MVS gives Pt5O8 (F-43m) (remark: doubtful: the gap is so narrow that the bands may be inverted) a hole mass (harmonic mean over directions) of 2.736 m_e.
HSE06+D3(BJ) gives C8H8Br4 (P21/c) (at 1 GPa) (remark: without LO-TO splitting) a highest zone-center phonon frequency of 3160 cm⁻¹.